Simulation summary

MgHg4Te5 (I-4m2), interstitial Li by r2SCAN+rVV10 (remark: may include the filling of a band) → Eb of one added Li atom 0.73 eV, intercalation voltage for one added Li atom 0.73 V
monoclinic Mg₂Cd₂TeSe₃ (C2), Liᵢ center by r2SCAN+rVV10 (remark: may include the filling of a band) → Eb of one added Li atom -0.04 eV, intercalation voltage for one added Li atom -0.04 V
HgCdTe2 (R3m), interstitial Li by r2SCAN+rVV10 → Eb of one added Li atom 0.64 eV, intercalation voltage for one added Li atom 0.64 V, V(host + one Li atom) − V(host) 19.3 Å^3, change in total cell magnetisation on addition of one lithium atom 0.00 Bohr magnetons
monoclinic HfZr₅C₄ (C2/m), Liᵢ center by r2SCAN meta-GGA → Eb of one added Li atom -2.80 eV, intercalation voltage for one added Li atom -2.80 V, V(host + one Li atom) − V(host) 11.2 Å^3, change in total cell magnetisation on addition of one lithium atom 0.69 Bohr magnetons
Zr4N3 (C2/m), interstitial Li by r2SCAN meta-GGA → Eb of one added Li atom -3.34 eV, intercalation voltage for one added Li atom -3.34 V, V(host + one Li atom) − V(host) 9.5 Å^3, change in total cell magnetisation on addition of one lithium atom 0.00 Bohr magnetons
orthorhombic ZnZr₆N₄ (Cmcm), Liᵢ center by r2SCAN meta-GGA → Eb of one added Li atom -2.96 eV, intercalation voltage for one added Li atom -2.96 V, V(host + one Li atom) − V(host) 8.6 Å^3, change in total cell magnetisation on addition of one lithium atom 0.00 Bohr magnetons
monoclinic Ir₂Ge₅ (C2/c), Liᵢ center by r2SCAN meta-GGA → Eb of one added Li atom 0.17 eV, intercalation voltage for one added Li atom 0.17 V, V(host + one Li atom) − V(host) 13.2 Å^3, change in total cell magnetisation on addition of one lithium atom 0.00 Bohr magnetons
monoclinic Gd₂W₄O₁₅ (P2₁/c), Liᵢ center by r2SCAN meta-GGA → Eb of one added Li atom 0.93 eV, intercalation voltage for one added Li atom 0.93 V, V(host + one Li atom) − V(host) -3.0 Å^3, change in total cell magnetisation on addition of one lithium atom 1 Bohr magnetons
orthorhombic Sc₄HfN₅ (Immm), Liᵢ center by r2SCAN meta-GGA → Eb of one added Li atom -3.29 eV, intercalation voltage for one added Li atom -3.29 V, V(host + one Li atom) − V(host) 6.5 Å^3, change in total cell magnetisation on addition of one lithium atom 0.00 Bohr magnetons
Zr3Al3C5 (P63/mmc), interstitial Li by r2SCAN meta-GGA → Eb of one added Li atom -1.33 eV, intercalation voltage for one added Li atom -1.33 V, V(host + one Li atom) − V(host) 5.0 Å^3, change in total cell magnetisation on addition of one lithium atom 0.00 Bohr magnetons